{"formula": "tetragonal O₄Ti₃", "sg": "I4/mmm", "xc": "DFT (PBE)", "average volume per atom [A^3/atom]": 10}
{"formula": "NaAl2OF5", "sg": "P4/mmm", "xc": "r2SCAN meta-GGA", "net magnetic moment μ [μ_B/atom]": 0.0}
{"formula": "Li4Sc2Nb2C3", "sg": "P-3m1", "xc": "r2SCAN meta-GGA", "density ρ [g/cc]": 3.04, "E_coh [eV per atom]": 4.98, "density of states at the Fermi energy [per eV per atom]": 0.337}
{"formula": "Cr5O8", "sg": "C2/m", "case": "double counting: following, kelvin: 600", "xc": "PBEsol+DMFT at 600 K", "magnetic-ion PDOS normalized to the total DOS at the poorer DMFT gap edge (0 when the gap is absent or determined by a wide band) [%]": 0.0, "mean persistent Cr moment (DMFT) [Bohr magnetons]": 2.6}